## Ni2Si3 (space group P-4c2)
r2SCAN meta-GGA results
density of states within about 0.4 eV of the Fermi level: 0.362 states/eV per atom

## CoIrAcO6 (space group P312)
GGA-PBEsol results
remark: doubtful: the average over energy may be far from the value at the Fermi level itself, and can even change the other way
density of states within about 0.4 eV of the Fermi level: 0.637 states/eV per atom

## InHf2 (space group P2_1/m)
HSE06 hybrid DFT results
density of states within about 0.4 eV of the Fermi level: 0.550 states/eV per atom

## Au2Sc3Mg (space group P4/mmm), neutral Sc monovacancy (V_{Sc}) (13-fold site), 54-atom cell
vdW-DF-C09 results
density of states within about 0.4 eV of the Fermi level: 0.887 states/eV per atom

## RuZn3Cd3 (space group C2/m)
optB88-vdW results
density of states within about 0.4 eV of the Fermi level: 0.395 states/eV per atom

## Zn6AuAg3Rh2 (space group I4mm)
GGA-PBEsol results
density of states within about 0.4 eV of the Fermi level: 0.263 states/eV per atom
shear modulus (Hill average): 45.57 GPa
Young's modulus (Hill average): 123.1 GPa
highest zone-centre vibration of the computed cell: 244.3 cm⁻¹
energy of mixing from RhAu2Zn3 and RhAg2Zn3 in the P4/mmm structure: -6.789 meV/atom
Poisson's ratio (Hill average): 0.350

## AlTi2N (space group P6_3/mmc)
mBEEF results
density of states within about 0.4 eV of the Fermi level: 0.414 states/eV per atom

## InPd4Sc2Y (space group R-3m)
PBEsol+SOC results
density of states within about 0.4 eV of the Fermi level: 0.592 states/eV per atom

## PdMg5 (space group P31m), Pt on the Pd site (Pt_{Pd}), 1 in 12
DFT-LDA results
density of states within about 0.4 eV of the Fermi level: 0.386 states/eV per atom

## Heusler GaMnCo2, Pb on the Mn site (Pb_{Mn}), 1 in 8
r2SCAN meta-GGA results
density of states within about 0.4 eV of the Fermi level: 0.749 states/eV per atom
spin polarisation near the Fermi level: -4.37 %
net spin moment of the cell: 34.93 μB
largest spin moment on one atom: 3.209 μB

## Ge3Si3C4 (space group C2), Sn on the Si site (Sn_{Si}) (site 3 of 3), 1 in 15
GFN1-xTB (tight binding) results
density of states within about 0.4 eV of the Fermi level: 0.127 states/eV per atom

## Ga3BN2As2 (space group Cm), neutral Ga vacancy (site 3 of 3), 32-atom cell
DFT-LDA results
density of states within about 0.4 eV of the Fermi level: 0.123 states/eV per atom

## CoLa4Mg (space group F-43m), Ni on the Co site (Ni_{Co}), 1 in 4
HSE06 hybrid DFT results
density of states within about 0.4 eV of the Fermi level: 0.805 states/eV per atom

## Ir3Cu (space group P4/mmm), neutral Cu vacancy, 32-atom cell
GGA-PBEsol results
density of states within about 0.4 eV of the Fermi level: 0.830 states/eV per atom

## Ga2Hf5Sb (space group Fmmm), neutral Sb-on-Ga antisite defect (Sb_{Ga}), 32-atom cell
N12 results
density of states within about 0.4 eV of the Fermi level: 0.937 states/eV per atom

## FeMoV2 (space group P4/mmm), neutral vanadium-on-Fe antisite defect, 32-atom cell
r2SCAN meta-GGA results
density of states within about 0.4 eV of the Fermi level: 0.628 states/eV per atom